Computed values

We ran r²SCAN on an In atom (bonded to 5 O; 3.98 Å from the defect) at an O vacancy (charge +2; the missing O was bonded to 2 In and 1 Zn; nearest metals Zn at 2.0 Å, In at 2.3 Å, In at 2.6 Å, Ga at 3.2 Å and Zn at 3.3 Å) in amorphous mixed oxide of indium, gallium and zinc in the atomic proportions 3:1:2 (remark: not checked against measurements; a learned potential made the glass; without the cell's charged background, about 0.2 eV higher per unit of positive charge; with the core hole its sign may differ) and found that its In 1s XPS binding energy shift (initial-state approximation) referenced to the mean of all In sites in the defect-free film is 0.03 eV and its ΔE_B(In 1s, initial state) with respect to the same site in the defect-free cell is 0.26 eV.